Calculations on [Nb(C₆H₆O₇)(OH)₃] (solvent: water) (octahedral, singlet, ligand bound by 1 alcohol O and 2 carboxyl O, protonated at carboxyl O ×2; ligand, in any protonation state: citrate) with B3LYP-D4/C-PCM with 12 explicit outer waters yield a mean bond length from Nb to the ligand's alcohol O of 1.980 Å, a ⟨r(Nb–O_carboxyl)⟩ of 2.223 angstrom, a mean niobium–oxygen distance for coordinated OH⁻ of 1.893 angstrom, a H-bond count with outer waters (solute as donor) of 4 and a hydrogen-bond number NHB (donor: outer waters, acceptor: solute) of 6.